First-principles data

Compound, Symmetry, Functional, Remark, Energy of formation [eV per atom]
BaBiSr, #44, DFT-LDA, doubtful: it includes the strain energy of another functional's geometry, -0.86